Computed values

Task: estimate the r2SCAN ΔSCF on r2SCAN+rVV10 geometries result for a surface Al atom (bonded to 3 N and F; 1.8 Å below the adsorbate-free surface's top heavy atom; one of 2 alike) beside reacted HBr (split into Br (on Al) and H (on F)) on AlN(0001), with three F for every four top Al atoms (coverage 1.00 per nm²) (remark: its lab check passed, but had no case like this; the slab has an unscreened polarization field; the slab's own field lowers the top's lines by roughly 0.55 eV against the substrate's; other products may be lower).
Answer: Al 2p3/2 CLS relative to the substrate component 0.96 eV and initial-state term of ΔE_B(Al 2p3/2) relative to the substrate line 0.68 eV

Task: estimate the PBEsol ΔSCF on r2SCAN+rVV10 geometries result for an Al atom (bonded to 3 H and N, and to O of the surface) of intact adsorbed AlH3(NMe3) on hydroxylated α-Al2O3(0001) surface with 15.3 bridging OH groups per nm² (at a coverage of 0.73/nm²) (remark: its lab check passed, but had no case like this).
Answer: Al 2p3/2 CLS relative to the substrate component 0.02 eV

Q: What does r2SCAN ΔSCF on r2SCAN+rVV10 geometries give for an Al atom (bonded to H and 2 C, and to O of the surface) of intact adsorbed AlHMe2 on α-cristobalite SiO2(101) slab terminated by 2.4 Me3SiO and 2.4 OH groups per nm² of surface (at a coverage of 0.61/nm²) (remark: not checked against measurements; one of several forms of this termination)?
A: The core-level Al 2p3/2 binding-energy shift (relative to Al bonded to H and 2 C in gaseous AlHMe2) is -2.27 eV, the initial-state part of the Al 2p3/2 shift (relative to Al bonded to H and 2 C in gaseous AlHMe2) is -1.08 eV and the final-state (screening) part of the Al 2p3/2 shift (relative to Al bonded to H and 2 C in gaseous AlHMe2) is -1.19 eV.